{"compound": "α-cristobalite SiO2(101) with 4.9 single silanols per nm²", "system": "surface O atom (bonded to Si, and to Mn of the adsorbate; 0.4 Å below the adsorbate-free surface's top heavy atom) beside the adsorbed product of the step O-Mn(EtCp)* + HCOOH → O-Mn(O2CH)* + EtCpH (earlier: Mn(EtCp)2 binds at O-H and loses EtCp as EtCpH), coverage 0.61 per nm²", "method": "r²SCAN+rVV10", "remark": "the product may have lower forms", "bond length d(O-Si) [Å]": 1.58, "d(O–Mn_ads) [Å]": 1.89}